Computed values

Within DFT (r2SCAN), Cl migration by the interstitial mechanism in In2O3 (bixbyite, charge -1) (remark: this method missed its lab check) is found to have a three-dimensional diffusion barrier of 1.90 eV. F replacing S (FS) in CuGaSeS in #24 (in the growth regime where the defect forms most readily) was studied in r2SCAN with HSE06 band edges, where its midgap formation energy equals 1.53 eV.